DFT results

formula, system, functional, remark, "activation energy of permeation (per atom, from diamond) [eV]"
single C atom inserted into amorphous Ta36Si14N50, "in one cell, at the highest saddle of the easiest endless path, with nearby atoms N 1.42, Si 1.83, Ta 2.10, Ta 2.11, Ta 2.26 Å away, without zero-point energy", r2SCAN, not checked against measurements; for H in metallic glasses such barriers are mostly above the measured ones; a learned potential made the glass, 2.86